DFT-PBEsol gives a vanadium atom occupying a Ta lattice site (site 2 of 2) in trigonal TaSiC$_{2}$ in P3m1, trigonal (with 25% vanadium) a density of states within about 0.4 eV of the Fermi level of 0.288 states/eV per atom.
PBE+D3(BJ) gives neutral Sn$_\text{Te}$ (site 2 of 2) in trigonal Sn$_{2}$S$_{2}$TeSe in P3m1, trigonal (calculated in a cell of 36 atoms) a density of states within about 0.4 eV of the Fermi level of 0.291 states/eV per atom.
DFT-PBEsol predicts that Nb substituting for Mo in MoN in Amm2 (under -3% of biaxial strain in the (10-10) plane, 1 in 16) has a density of states within about 0.4 eV of the Fermi level of 0.501 states/eV per atom.
DFT-PBE gives cubic AlIn$_{3}$ in Pm$\bar{3}$m, cubic (remark: doubtful) a density of states within about 0.4 eV of the Fermi level of 0.497 states/eV per atom.
AM05 predicts that Au$_\text{Ag}$ in tetragonal CoAgAl$_{2}$ in P4/mmm, tetragonal ((001) biaxial strain ε$_{∥}$ = -3% (ordered-cell indexing), 1 of 8 sublattice sites) has a density of states within about 0.4 eV of the Fermi level of 0.450 states/eV per atom, a net spin moment of the cell of 0.013 μB and a largest spin moment on one atom of 0.004 μB.
DFT-PBEsol predicts that O$_\text{C}$ in anti-CdI2-type tantalum hemicarbide (1 out of 9) has a density of states within about 0.4 eV of the Fermi level of 0.326 states/eV per atom.
r2SCAN+D3(BJ) gives rhombohedral LaY in R3m, rhombohedral a density of states within about 0.4 eV of the Fermi level of 1.397 states/eV per atom.
optB88-vdW gives a neutral Mo-on-Ta antisite in TaMoS3Se in P3m1 (24-atom cell) (remark: doubtful) a density of states within about 0.4 eV of the Fermi level of 0.299 states/eV per atom.